DFT results

ScV₂Ga₄ (I4/mmm, #139) was studied in r2SCAN, where its occupation n_4p per Ga atom equals 2.4 and its centre of gravity of the occupied Ga 4p states with respect to the Fermi energy equals -3.54 eV.

Within r2SCAN, Ca₂RhPt₃ (R3̄m, #166) is found to have a N(E_F) including spin-orbit coupling of 0.37 per eV per atom and a cohesive energy with SOC of 5.05 eV atom⁻¹.

Within r2SCAN, CaNb₂Al₄ (I4/mmm, #139) is found to have an interband ε_2 at 3 eV of 15 and an interband ε_2 at 5 eV of 11.

Cs₂AgNbS₄ (Fddd, #70) was studied in r2SCAN+rVV10, where its calculated band gap E_g equals 2.16 eV.

Mg₂ZnInGa (P2₁/m, #11) was studied in r2SCAN, where its ħω_p equals 5.41 eV, its √⟨v_F²⟩ equals 8.65 ×10⁵ m/s, its electrical resistivity times electron MFP equals 15.4 ×10⁻¹⁶ Ω m², its minimum plasma frequency equals 4.63 eV, its maximum Drude plasma frequency equals 6.47 eV and its product of resistivity and electron mean free path along the most favourable axis equals 11.3 ×10⁻¹⁶ Ω m².

Within r2SCAN+rVV10, C18H10BrFNNiS10 (P1) is found to have a bulk modulus of 12 GPa.

Within r2SCAN, UVB₄ (Pbam, #55) is found to have an electronic DOS at the Fermi energy of 0.45 per eV per atom.

Within r2SCAN, UPuRuPd (F4̄3m, #216) is found to have an interband ε_2 at 0.5 eV of 77, an interband ε_2 at 0.75 eV of 69, an interband ε_2 at 1 eV of 60, an interband ε_2 at 1.25 eV of 62, an interband ε_2 at 1.5 eV of 59 and an interband ε_2 at 2 eV of 44.

Within r2SCAN, Fe₆Co (R3̄m, #166) is found to have a volume per atom of 11.5 Å³/atom.

Sc₂Zn₃Ge₃ (Pmmm, #47) was studied in r2SCAN, where its ε′(633 nm) equals -8.9 and its imaginary part of the relative permittivity at 633 nm equals 30.

NaAu(IO3)4 (P1) was studied in r2SCAN, where its occupation n_5d per Au atom equals 8.8, its occupied Au 5d band centre relative to the VBM equals -3.40 eV, its occupation n_5p per I atom equals 2.3, its occupied I 5p band centre relative to the VBM equals -4.89 eV, its occupation n_2p per O atom equals 4.9 and its occupied O 2p band centre relative to the VBM equals -2.28 eV.

Pt₃InO₆ (Cmmm, #65) was studied in r2SCAN, where its In-site V_zz equals -4.62 ×10²¹ V/m², its η_Q(In) equals 0.86, its absolute value of the nuclear quadrupole coupling constant of indium equals 86.2 MHz and its highest In NQR frequency equals 13.5 MHz.

La6CrGe2Se14 (P1) was studied in r2SCAN+rVV10, where its bulk modulus equals 57 GPa.

Mg₂In₂Se₅ (P3̄m1, #164) was studied in r2SCAN+rVV10, where its hole effective mass m_h* in the (001) plane equals 1.3 m_0.

Y2NiRu (P4/mmm) was studied in r2SCAN, where its NN Y–Ru separation equals 2.92 Å and its NN Y–Ni separation equals 2.93 Å.

Within r2SCAN, La₄YN₅ (I4, #79) is found to have a NN Y–N separation of 2.29 Å and a NN La–N separation of 2.49 Å.

Li3TaO4 (Pmn21) was studied in r2SCAN, where its NN Ta–O separation equals 1.86 Å and its NN Li–O separation equals 1.95 Å.

Within r2SCAN+rVV10, KYCdTe₃ (Cmcm, #63) is found to have a calculated minimum direct band gap with spin-orbit coupling of 1.63 eV.

Within r2SCAN+U, K₃CaNi₂F₉ (P3̄m1, #164) is found to have a maximum spin moment within an atomic sphere of 1.74 Bohr magnetons.

Within r2SCAN, AgNi2Te3 (P-3m1) is found to have a N(E_F) including spin-orbit coupling of 0.24 per eV per atom.

RhIr₄ (R3̄m, #166) was studied in r2SCAN, where its elastic stiffness constant C11 equals 687 GPa, its elastic stiffness constant C12 equals 213 GPa, its elastic stiffness constant C13 equals 184 GPa, its elastic stiffness constant C33 equals 703 GPa, its elastic stiffness constant C44 equals 202 GPa and its elastic stiffness constant C14 equals -40.2 GPa.

Within r2SCAN shifted to the HSE06 gap+SOC, BiP5O14 (Pnma) is found to have a long-wavelength refractive index of 1.68, an electronic dielectric constant of 2.81, a real part of the complex refractive index at 589 nm of 1.69, an optical anisotropy Δn in the long-wavelength limit of 0.012, a birefringence at 589 nm of 0.011 and an Abbe number of 53.

NiPd₂Zn₄ (I4/mmm, #139) was studied in r2SCAN, where its ħω_p equals 6.58 eV, its √⟨v_F²⟩ equals 8.09 ×10⁵ m/s, its electrical resistivity times electron MFP equals 9.57 ×10⁻¹⁶ Ω m², its minimum plasma frequency equals 6.21 eV, its maximum Drude plasma frequency equals 7.27 eV and its product of resistivity and electron mean free path along the most favourable axis equals 8.24 ×10⁻¹⁶ Ω m².

Within r2SCAN+rVV10, CrSiS₃ (R3̄, #148) is found to have a S-site V_zz of 8.68 ×10²¹ V/m², a η_Q(S) of 0.45, an absolute value of the nuclear quadrupole coupling constant of sulfur of 14.6 MHz and a highest S NQR frequency of 7.53 MHz.

Y3Pd12Sb (P4/mmm) was studied in r2SCAN, where its occupation n_5p per Sb atom equals 3.0 and its centre of gravity of the occupied Sb 5p states with respect to the Fermi energy equals -4.97 eV.

YSe₂S (Cmcm, #63) was studied in r2SCAN+rVV10, where its λ at the reflectance dip equals 430 nm and its dip reflectivity R_dip equals 42 %.

Within r2SCAN, Ag₃Au₄In₂ (C2/m, #12) is found to have an interband ε_2 at 0.5 eV of 85, an interband ε_2 at 0.75 eV of 27, an interband ε_2 at 1 eV of 15, an interband ε_2 at 1.25 eV of 12, an interband ε_2 at 1.5 eV of 12 and an interband ε_2 at 2 eV of 8.9.

C₁₂H₆N₂O₂S₂ (P2₁/c, #14) was studied in r2SCAN+rVV10 shifted to the HSE06 gap, where its calculated absorption onset energy minus bandgap equals 0.00 eV, its direct absorption edge (α = 10 μm⁻¹) equals 1.61 eV, its direct absorption coefficient at 589 nm equals 16 per μm and its photovoltaic efficiency limit of a 0.5 μm film from direct optical transitions equals 29.5 %.

Zn2Mn(PO4)2 (P-1) was studied in r2SCAN+U, where its magnetization M equals 0.38 μB per atom.

Within r2SCAN, KPb2IO6 (P21/c) is found to have a convex hull distance ΔE_hull of 0.0 meV per atom, a cohesive energy per atom of 3.54 eV atom⁻¹, a mass density of 6.93 g/cm3 and a ΔE_f with SOC of -0.992 eV atom⁻¹.

Within HSE06, ordered RbBr₀.₄Cl₀.₆ (C2/m, #12) is found to have a calculated band gap E_g of 5.66 eV.

Sr₂Pt₆GaB (R3̄m, #166) was studied in r2SCAN, where its ρλ along the worst axis equals 28.0 ×10⁻¹⁶ Ω m².